Simulation summary

| Crystal | Symmetry | Theory | Long-time d-shell moment in the paramagnet (maximum over sites) [Bohr magnetons] | Maximum equal-time d-shell moment [Bohr magnetons] | Quasiparticle mass renormalization |
|---|---|---|---|---|---|
| Zr3Ti3CoSe2 | P-62m | PBEsol+DMFT | 0.153 | 1.625 | 1.151 |